[WC] La2ScS3 (space group No. 71) (remark: doubtful: it includes the strain energy of another functional's geometry): alloy formation enthalpy from the Fm-3m parent compounds LaS and ScS = 76.51 meV per atom